An O atom (neighbours Ga at 2.02 Å (which has 6 O), In at 2.17 Å (6 O), In at 2.19 Å (6 O), In at 2.22 Å (6 O)) in amorphous In-Ga-Zn oxide (In:Ga:Zn = 3:1:2) (defect-free, quenched sample 3) was studied in HSE06 ΔSCF on r2SCAN geometries (remark: not checked against measurements; a learned potential made the glass), where its core-level O 1s binding-energy shift (relative to its element's mean in the defect-free film) equals -0.42 eV.

An O atom (of a hydroxyl; neighbours Zn at 1.92 Å (which has 4 O), In at 2.06 Å (5 O); H at 0.991 Å; 0.99 Å from the defect) at interstitial H (charge -1; as a hydroxyl; nearest metals Zn at 2.4 Å, Ga at 2.5 Å, In at 2.5 Å, In at 3.0 Å and Ga at 3.2 Å) in a-InGaZnO (In:Ga:Zn = 2:2:1) was studied in r2SCAN ΔSCF (remark: a learned potential made the glass; it may ionize in a larger cell; metals trap two of the electrons, and in HSE06 such forms are almost never as stable as charge +1; without the cell's charged background, about 0.2 eV higher per unit of positive charge), where its core-level O 1s binding-energy shift (relative to its element's mean in the defect-free film) equals 0.88 eV.

Within PBEsol ΔSCF on r2SCAN geometries, a Ta interstitial defect in monoclinic hafnium oxide (charge -1, atom: O with 3 Hf at 2.10 to 2.18 Å and 1 Ta at 2.20 Å, 2.2 Å from the defect) (remark: such values missed their lab check) is found to have a core-level O 1s binding-energy shift (relative to the same site in the perfect crystal) of 0.28 eV and a core-level O 1s binding-energy shift (relative to the mean over O's sites in the perfect crystal) of 0.04 eV.

Within HSE06 ΔSCF on r2SCAN geometries, an O atom (of a hydroxyl; neighbours Ga at 1.96 Å (which has 4 O), Zn at 2.04 Å (5 O), In at 2.52 Å (6 O); H at 0.984 Å; 0.98 Å from the defect) at interstitial H (charge +1; as a hydroxyl; nearest metals Ga at 2.4 Å, Zn at 2.5 Å, In at 2.9 Å, Zn at 2.9 Å and Zn at 3.0 Å) in a-InGaZnO4 at a low density of 5.24 g/cm³ (remark: a learned potential made the glass; includes a lasting rearrangement of the glass; without the cell's charged background, about 0.2 eV higher per unit of positive charge) is found to have a core-level O 1s binding-energy shift (relative to its element's mean in the defect-free film) of 1.82 eV.

Within PBEsol ΔSCF on r2SCAN+rVV10 geometries, an O atom (in Cl3MoO; bonded to Mo, and to Ir of the surface) of reacted MoOCl4 (split into Cl3MoO (on Ir) and Cl (on Ir)) on pristine iridium (111) substrate (0.98 nm⁻² coverage) (remark: not checked against measurements; other products may be lower) is found to have a core-level O 1s binding-energy shift (relative to O bonded to Mo in gaseous MoOCl4, after adding the adsorbate-free surface's work function) of -3.09 eV.

An O atom (in C3H6O; bonded to C, and to Si of the surface) of reacted acetone (inserted into a surface Si-O bond) on dried amorphous SiO2, with strained, exposed Si and 1.4 free OH per nm² (coverage 0.69 per nm²) was studied in PBEsol ΔSCF on r2SCAN+rVV10 geometries (remark: not checked against measurements; one small patch, and a learned potential made the glass; the surface is metastable, as it has a lower form; other products may be lower), where its core-level O 1s binding-energy shift (relative to O bonded to C in gaseous acetone) equals 0.10 eV.

An O atom (in C4H10AlO; bonded to C and Al, and to Rh of the surface) of reacted AlMe2(OiPr) (split into C4H10AlO (on Rh) and CH3 (on Rh)) on bare Rh(111) (coverage 1.01 per nm²) was studied in RPBE ΔSCF on r2SCAN+rVV10 geometries (remark: not checked against measurements; other products may be lower), where its core-level O 1s binding-energy shift (relative to O bonded to C and Al in gaseous AlMe2(OiPr), after adding the adsorbate-free surface's work function) equals -0.80 eV.

An O atom (of a hydroxyl; neighbours In at 2.12 Å (which has 7 O), In at 2.18 Å (6 O); H at 0.992 Å; 0.99 Å from the defect) at interstitial H (charge +1; as a hydroxyl; nearest metals In at 2.4 Å, In at 2.8 Å, Zn at 2.8 Å, In at 2.8 Å and In at 2.9 Å) in amorphous In-Ga-Zn oxide (In:Ga:Zn = 3:1:1) was studied in HSE06 ΔSCF on r2SCAN geometries (remark: a learned potential made the glass; without the cell's charged background, about 0.2 eV higher per unit of positive charge), where its core-level O 1s binding-energy shift (relative to its element's mean in the defect-free film) equals 0.97 eV.

An O atom (in C5H9O2; bonded to C, and to Si of the surface; accepting an H bond from O) of reacted acetylacetone (enol) (turned into C5H9O2 (with H from the slab, on Si)) on Si(100)-(2×1), with one H on each dimer atom (coverage 0.85 per nm²) was studied in r2SCAN ΔSCF on r2SCAN+rVV10 geometries (remark: not checked against measurements; other products may be lower), where its core-level O 1s binding-energy shift (relative to O bonded to C in gaseous Hacac) equals -0.88 eV, its initial-state part of the O 1s shift (relative to O bonded to C in gaseous Hacac) equals 0.87 eV and its final-state (screening) part of the O 1s shift (relative to O bonded to C in gaseous Hacac) equals -1.75 eV.

Ti on Zr's site in monoclinic ZrO2 [P21/c] (charge 0, atom: O with 1 Ti at 1.88 Å and 2 Zr at 2.14 to 2.21 Å, 1.9 Å from the defect) was studied in HSE06 ΔSCF on r2SCAN geometries (remark: such values missed their lab check), where its core-level O 1s binding-energy shift (relative to the same site in the perfect crystal) equals 0.16 eV and its core-level O 1s binding-energy shift (relative to the mean over O's sites in the perfect crystal) equals -0.09 eV.

Within r2SCAN ΔSCF on HSE06 geometries, an O atom (bonded to 1 Si at 1.67 Å and 3 Al at 1.94 to 2.19 Å; 0.8 Å into the amorphous Al2O3 from the interface at the Si face (0001) of 4H-SiC) in a stack of Al2O3 on (0001)-oriented SiC (4H polytype) (remark: atoms' shifts narrowly missed their lab check; one small model of the interface) is found to have a core-level O 1s binding-energy shift (relative to the mean line inside the amorphous Al2O3) of -0.29 eV.

An O atom (neighbours In at 2.03 Å (which has 5 O), In at 2.07 Å (6 O), In at 2.09 Å (5 O)) in a-InGaZnO (In:Ga:Zn = 3:2:1) (undefected host, quenched structure no. 1) was studied in r2SCAN ΔSCF (remark: not checked against measurements; a learned potential made the glass), where its core-level O 1s binding-energy shift (relative to its element's mean in the defect-free film) equals -0.43 eV.

Within RPBE ΔSCF on r2SCAN+rVV10 geometries, an O atom (bonded to H and C, and to Ru of the surface) of intact adsorbed MeOH on bare RuAl (110) substrate (1.00 nm⁻² coverage) (remark: not checked against measurements) is found to have a core-level O 1s binding-energy shift (relative to O bonded to H and C in gaseous MeOH, after adding the adsorbate-free surface's work function) of -1.17 eV.

An O atom (bonded to H and C, and to 2 Mo of the surface) of intact adsorbed iPrOH on bare Mo(110) (coverage 0.89 per nm²) was studied in r2SCAN ΔSCF on r2SCAN+rVV10 geometries (remark: not checked against measurements), where its core-level O 1s binding-energy shift (relative to O bonded to H and C in gaseous iPrOH, after adding the adsorbate-free surface's work function) equals -0.13 eV, its initial-state part of the O 1s shift (relative to O bonded to H and C in gaseous iPrOH, after adding the adsorbate-free surface's work function) equals 3.40 eV and its final-state (screening) part of the O 1s shift (relative to O bonded to H and C in gaseous iPrOH, after adding the adsorbate-free surface's work function) equals -3.53 eV.

Within HSE06 ΔSCF on r2SCAN geometries, an O atom (neighbours Ga at 1.87 Å (which has 5 O), Ga at 1.99 Å (5 O), In at 2.08 Å (6 O); 2.54 Å from the defect) at interstitial H (charge -1; as H on metal; nearest metals In at 1.9 Å, In at 1.9 Å, Ga at 2.5 Å, Ga at 2.6 Å and In at 3.2 Å) in amorphous oxide of In and Ga in the atomic ratio 2:1 (remark: not checked against measurements; a learned potential made the glass; usually not the lowest form at this charge; includes a lasting rearrangement of the glass; without the cell's charged background, about 0.2 eV higher per unit of positive charge) is found to have a core-level O 1s binding-energy shift (relative to its element's mean in the defect-free film) of -0.52 eV.

Within PBEsol ΔSCF on HSE06 geometries, an O atom (bonded to 4 Hf at 2.09 to 2.44 Å; 2.7 Å from the defect's centre; 2.5 Å into the monoclinic HfO2 from the interface) at an O vacancy (charge -2; 1.8 Å into the monoclinic HfO2 from the interface) in a stack of monoclinic HfO2(001)/amorphous SiO2 stack (remark: atoms' shifts narrowly missed their lab check; one small model of the interface) is found to have a core-level O 1s binding-energy shift (relative to the mean line inside the monoclinic HfO2 without the defect) of -0.45 eV, an initial-state part of the O 1s shift (relative to the mean line inside the monoclinic HfO2 without the defect) of -0.18 eV and a final-state (screening) part of the O 1s shift (relative to the mean line inside the monoclinic HfO2 without the defect) of -0.27 eV.

Within r2SCAN ΔSCF, an O atom (neighbours In at 2.05 Å (which has 4 O), In at 2.07 Å (5 O), In at 2.12 Å (5 O); 2.22 Å from the defect) at an O vacancy (charge +2; the missing O was bonded to 2 In and 2 Ga; nearest metals In at 2.2 Å, In at 2.5 Å, Ga at 2.5 Å, Ga at 2.6 Å and In at 3.0 Å) in amorphous In-Ga-Zn oxide (In:Ga:Zn = 2:1:1) (remark: not checked against measurements; a learned potential made the glass; includes a lasting rearrangement of the glass; without the cell's charged background, about 0.2 eV higher per unit of positive charge) is found to have a core-level O 1s binding-energy shift (relative to its element's mean in the defect-free film) of 0.06 eV.

An O atom (in C2H3O2; bonded to C, and to Zn of the surface; one of 2 alike) of reacted acetic acid (split into C2H3O2 (on Zn) and H (on O)) on hydroxylated wurtzite ZnO(0001), with 5.6 bridging OH per nm² (coverage 0.92 per nm²) was studied in PBEsol ΔSCF on r2SCAN+rVV10 geometries (remark: not checked against measurements; the slab has an unscreened polarization field; other products may be lower), where its core-level O 1s binding-energy shift (relative to O bonded to C in gaseous AcOH) equals -3.03 eV.

Within LAK ΔSCF on r2SCAN geometries, an O atom (bonded to 1 Al at 1.82 Å, 1 W at 2.13 Å and 1 Zr at 2.18 Å; bonded to the added Al; 2.0 Å into the orthorhombic Hf0.5Zr0.5O2 from the electrode's outer plane that the polarization points towards) at Al on Zr's site (3.1 Å into the orthorhombic Hf0.5Zr0.5O2 from the electrode's outer plane that the polarization points towards) in a stack of orthorhombic Hf0.5Zr0.5O2 MIM structure (W(001) electrodes, O excess of 6.0 atoms/nm²) (remark: atoms' shifts narrowly missed their lab check; one small model of the interface; the stack has a lower, rebuilt form) is found to have a core-level O 1s binding-energy shift (relative to the same atom without the defect) of -0.13 eV.

An O atom (neighbours Ga at 1.80 Å (which has 4 O), Zn at 1.88 Å (4 O), Zn at 1.93 Å (5 O)) in amorphous Ga-Zn oxide (Ga:Zn = 1:2) (defect-free, quenched sample 2) was studied in HSE06 ΔSCF on r2SCAN geometries (remark: not checked against measurements; a learned potential made the glass), where its core-level O 1s binding-energy shift (relative to its element's mean in the defect-free film) equals -0.48 eV.

Within r2SCAN ΔSCF on HSE06 geometries, an O atom (bonded to 1 Al at 1.77 Å and 1 Ga at 1.80 Å with an angle of 116°; 1.8 Å from the defect's centre; 0.1 Å into the amorphous Al2O3 from the interface) at a Ga dangling bond (backed by two As and one O) (charge +1; 0.9 Å into the In0.5Ga0.5As from the interface) in a stack of Al2O3 on cation-terminated In0.5Ga0.5As(001) (remark: atoms' shifts narrowly missed their lab check; one small model of the interface; the alloy is an ordered stand-in) is found to have a core-level O 1s binding-energy shift (relative to the same atom without the defect) of 0.73 eV.

Within HSE06 ΔSCF on r2SCAN geometries, an O atom (neighbours Ga at 1.81 Å (which has 4 O), Ga at 1.84 Å (4 O), Ga at 1.90 Å (5 O)) in amorphous Ga-Zn oxide (Ga:Zn = 2:1) (defect-free, quenched sample 1) (remark: not checked against measurements; a learned potential made the glass) is found to have a core-level O 1s binding-energy shift (relative to its element's mean in the defect-free film) of 0.35 eV.

Within PBEsol ΔSCF on r2SCAN geometries, interstitial H next to interstitial H in ZrSiO4 [I41/amd] (charge 0, atom: O with 1 Si at 1.62 Å and 2 Zr at 2.23 to 2.29 Å, 1.9 Å from the defect) (remark: such values missed their lab check) is found to have a core-level O 1s binding-energy shift (relative to the perfect crystal) of -0.35 eV.

C on Al's site next to Ga on Al's site in alpha-Al2O3 [R-3c] (charge +1, atom: O with 1 C at 1.30 Å and 1 Al at 2.00 Å, 1.3 Å from the defect) was studied in r2SCAN ΔSCF (remark: such values missed their lab check), where its core-level O 1s binding-energy shift (relative to the perfect crystal) equals 2.78 eV, its initial-state part of the O 1s shift (relative to the perfect crystal) equals 2.90 eV and its final-state (screening) part of the O 1s shift (relative to the perfect crystal) equals -0.12 eV.

Within PBEsol ΔSCF on HSE06 geometries, the mean line of the regular O atoms inside the amorphous SiO2 on the channel's lower face in a stack of HfO2/nitrided SiO2 on Si(001) (remark: one small model of the interface; includes this model's interface dipole) is found to have a core-level O 1s binding-energy shift (relative to the mean line inside the amorphous SiO2 on the channel's upper face) of 0.29 eV.

Within PBEsol ΔSCF on HSE06 geometries, an O atom (bonded to 3 Hf at 2.05 to 2.14 Å; 3.8 Å from the defect's centre; 4.1 Å into the amorphous HfO2 from the interface) at interstitial H (charge -1; 4.2 Å into the amorphous HfO2 from the interface) in a stack of amorphous HfO2 on amorphous Al2O3 (remark: atoms' shifts narrowly missed their lab check; one small model of the interface; includes a wider rearrangement of the stack) is found to have a core-level O 1s binding-energy shift (relative to the mean line inside the amorphous HfO2 without the defect) of -0.41 eV, an initial-state part of the O 1s shift (relative to the mean line inside the amorphous HfO2 without the defect) of -0.43 eV and a final-state (screening) part of the O 1s shift (relative to the mean line inside the amorphous HfO2 without the defect) of 0.02 eV.

An O atom (bonded to 2 Si at 1.59 to 1.67 Å with an angle of 144°; 1.6 Å from the defect's centre; 0.2 Å into the Si from the interface) at a Si dangling bond (backed by two Si and one O) (charge +1; 1.1 Å into the Si from the interface) in a stack of (001)Si/HfO2 structure was studied in PBEsol ΔSCF on HSE06 geometries (remark: atoms' shifts narrowly missed their lab check; one small model of the interface), where its core-level O 1s binding-energy shift (relative to the same atom without the defect) equals 0.48 eV, its initial-state part of the O 1s shift (relative to the same atom without the defect) equals 0.76 eV and its final-state (screening) part of the O 1s shift (relative to the same atom without the defect) equals -0.28 eV.

Within LAK ΔSCF on r2SCAN geometries, an O atom (neighbours Ga at 1.79 Å (which has 4 O), Zn at 1.92 Å (4 O), In at 2.13 Å (5 O); 2.84 Å from the defect) at an O vacancy holding one H (charge +1; as H on metal; the missing O was bonded to 2 In and 1 Ga; nearest metals In at 2.0 Å, In at 2.1 Å, Ga at 3.0 Å, In at 3.3 Å and Zn at 3.3 Å) in a-InGaZnO (In:Ga:Zn = 1:2:1) (remark: not checked against measurements; a learned potential made the glass; without the cell's charged background, about 0.2 eV higher per unit of positive charge) is found to have a core-level O 1s binding-energy shift (relative to its element's mean in the defect-free film) of 0.31 eV.

An O atom (bonded to 2 Si at 1.64 Å with an angle of 134°; 2.7 Å from the defect's centre; 0.2 Å into the amorphous SiO2 from the interface) at a regular Si-Si bond with added H (charge +1; 1.2 Å into the Si from the interface) in a stack of N-incorporated SiO2 on Si(001) was studied in PBEsol ΔSCF on HSE06 geometries (remark: atoms' shifts narrowly missed their lab check; one small model of the interface), where its core-level O 1s binding-energy shift (relative to the same atom without the defect) equals 0.67 eV, its initial-state part of the O 1s shift (relative to the same atom without the defect) equals 0.67 eV and its final-state (screening) part of the O 1s shift (relative to the same atom without the defect) equals 0.00 eV.

Within HSE06 ΔSCF, an O atom (bonded to 1 H at 0.98 Å and 2 Al at 1.78 to 1.87 Å; bonded to the added H; 2.4 Å into the amorphous Al2O3 from the interface) at an O vacancy with added 2 H (charge +4; 1.1 Å into the amorphous Al2O3 from the interface) in a stack of all-amorphous Al2O3-on-InGa3Zn2O8 stack (remark: atoms' shifts narrowly missed their lab check; one small model of the interface; includes a wider rearrangement of the stack; atoms move off their sites; the passivant doesn't stay bonded at the defect; includes this model's interface dipole) is found to have a core-level O 1s binding-energy shift (relative to the mean line inside the amorphous InGa3Zn2O8 without the defect) of 3.60 eV.

Within PBEsol ΔSCF on r2SCAN geometries, a Sb-on-Ti substitution in anatase (titanium dioxide) (charge +1, atom: O with 1 Sb at 1.98 Å and 2 Ti at 2.01 Å, 2.0 Å from the defect) (remark: such values missed their lab check) is found to have a core-level O 1s binding-energy shift (relative to the perfect crystal) of 0.43 eV.

An O atom (of a hydroxyl; neighbours In at 2.17 Å (which has 6 O), Ga at 2.17 Å (6 O), In at 2.34 Å (5 O); H at 0.979 Å; 0.98 Å from the defect) at an O vacancy holding two H (charge +2; as one H on metal and a hydroxyl; the missing O was bonded to 3 In; nearest metals In at 1.8 Å, In at 2.2 Å, In at 2.3 Å, In at 3.7 Å and In at 3.7 Å) in amorphous In-Ga oxide (In:Ga = 3:1) was studied in LAK ΔSCF on r2SCAN geometries (remark: a learned potential made the glass; without the cell's charged background, about 0.2 eV higher per unit of positive charge), where its core-level O 1s binding-energy shift (relative to its element's mean in the defect-free film) equals 1.61 eV.